| crystal | space group | case | functional | remark | surface energy γ [J/m^2] |
|---|---|---|---|---|---|
| Co6NiTi5(001) surface | Immm | film thickness 11.8 Å | DFT-HSE06 | doubtful: it includes the strain energy of another functional's geometry | 2.57 |
| CaMnP2Rh(100) surface | I-4m2 | film thickness 5.9 Å | DFT-HSE06 | doubtful: it includes the strain energy of another functional's geometry | 0.59 |
| Cl4MgTl2(110) surface | C2/m | film thickness 10.8 Å | SCAN | doubtful: it includes the strain energy of another functional's geometry | 0.20 |
| LiO2(001) surface | Pbca | film thickness 11.0 Å | DFT-PBEsol | - | 0.34 |
| NaScS2 | R-3m | (11-20) surface, 7.4 Å film | SevenNet-l3i5 (machine-learned potential) | - | 0.66 |
| ordered Cd0.5Hg0.5Te(110) surface | I-42d | film thickness 9.2 Å | r2SCAN+D3(BJ)-ATM | - | 0.28 |
| Co4P2Zr(001) surface | P4_2/mnm | film thickness 8.7 Å | PET-OMat-S (machine-learned potential) | - | 2.24 |
| Ru3V2Zr(110) surface | P4/mmm | film thickness 4.2 Å | SevenNet-0 (machine-learned potential) | - | 1.38 |
| AlHSiSr(11-20) surface | P3m1 | film thickness 12.6 Å | r2SCAN+D3(BJ) | - | 1.15 |
| AlNbO4(110) surface | C2/c | film thickness 8.6 Å | WC | doubtful: it includes the strain energy of another functional's geometry | 1.78 |
| AuPtSn4(101) surface | P4/mmm | film thickness 15.2 Å | PET-MAD-S 1.6 (machine-learned potential) | - | 0.52 |
| La2CrO6 | C2/c | (001) surface, 4.0 Å film | BEEF-vdW | doubtful: it includes the strain energy of another functional's geometry | 0.70 |
| CuK2Se4V(100) surface | Fddd | film thickness 6.9 Å | DFT-r2SCAN | - | 0.77 |
| TiTaSi | P4/nmm | (100) surface, 10.7 Å film | DFT (LDA) | doubtful: it includes the strain energy of another functional's geometry | 2.91 |
| NbPd4Pt(100) surface | Cmmm | film thickness 7.8 Å | OFR2 | doubtful: it includes the strain energy of another functional's geometry | 2.10 |
| NbO8Ti2V(100) surface | Imm2 | film thickness 9.8 Å | DFT-HSE06 | doubtful: it includes the strain energy of another functional's geometry | 1.11 |
| CoNi2(110) surface | C2/c | film thickness 10.6 Å | MEAM (force field) | - | 2.12 |
| AsCu4(110) surface | I4/m | film thickness 4.1 Å | PET-MAD-S 1.6 (machine-learned potential) | - | 1.64 |
| CrIrSiV(110) surface | F-43m | film thickness 6.2 Å | DFT-PBEsol | doubtful | 2.45 |
| Pd3Ti(100) surface | I4/mmm | film thickness 3.9 Å | EAM (force field) | - | 1.61 |
| ZrAgAl | Cmcm | (001) surface, 10.8 Å film | DFT (LDA) | doubtful: it includes the strain energy of another functional's geometry | 1.76 |
| ScPb2BiO6 | P21/c | (010) surface, 8.8 Å film | DFT-PBEsol | - | 0.92 |
| FeZn4Zr5(110) surface | P4/mmm | film thickness 9.2 Å | r2SCAN+rVV10 | - | 2.01 |
| NbSnTi2(010) surface | Cmcm | film thickness 9.6 Å | DFT (LDA) | doubtful: it includes the strain energy of another functional's geometry | 2.00 |